Calculated properties

GeSiN2O (Cc) | GLLB-SC | conduction-band effective mass 0.44 m₀
HfZrSnSe6 (P3m1) | GLLB-SC | conduction-band effective mass 0.45 m₀
CdZnW2O8 (P2), ε_[001] = +1.6%, uniaxial | DFT-PBE | conduction-band effective mass 1.81 m₀
Sc2GeSiO7 (Cm) | WC | conduction-band effective mass 2.36 m₀
ordered MoS1.5Te0.5 (Imm2) | DFT (LDA) | conduction-band effective mass 0.62 m₀
CuBiO2 (Immm), (010)-plane biaxial strain: -0.75% | DFT (r2SCAN) | conduction-band effective mass 0.38 m₀
YScGaN3 (P3m1) | DFT (r2SCAN) | conduction-band effective mass 0.39 m₀
Ge5SiN8 (I-4) | DFT-PBE | conduction-band effective mass 0.26 m₀